* TiV₃W₈ [P4̄m2]: PET-OMat-S (machine-learned potential) bulk modulus 211 GPa
* Ga₄Bi₃N [Pm3̄m]: DFT (r2SCAN) bulk modulus 60 GPa
* AgCuNiSn [Pmmm]: PET-OMat-S (machine-learned potential) bulk modulus 113 GPa
* Zn₂InSb₂ [I4/mmm]: DFT (PBEsol) bulk modulus 40 GPa